Calculated properties

r²SCAN gives Sc₆CoSn₂ in P6̄2m, hexagonal an electrons per atom (filled shells, Sc 3d) of 1.8, a band centre from the Fermi level (filled shells, Sc 3d) of -1.40 eV, an electrons per atom (filled shells, Co 3d) of 7.9, a band centre from the Fermi level (filled shells, Co 3d) of -1.70 eV, an electrons per atom (filled shells, Sn 5s) of 1.4 and a band centre from the Fermi level (filled shells, Sn 5s) of -7.79 eV.
r2SCAN+U predicts that Tl2BaWF8 in P-1 has an electrons per atom (filled shells, W 5d) of 3.3, a band centre from the valence band top (filled shells, W 5d) of -3.87 eV, an electrons per atom (filled shells, F 2p) of 5.6 and a band centre from the valence band top (filled shells, F 2p) of -4.45 eV.